First-principles data

When substitutional arsenic on the silicon site in sinoite (disilicon dinitride oxide) is calculated with DFT (r2SCAN), the number of singly occupied orbitals in the +1 charge state is 0.0, the number of singly occupied orbitals in the -1 charge state is 0.0, the number of singly occupied orbitals in the -3 charge state is 0.0, the number of singly occupied orbitals in the -4 charge state is 1 and the local magnetic moment on the As atom in charge state -4, within its PAW sphere is 0.39 Bohr magnetons.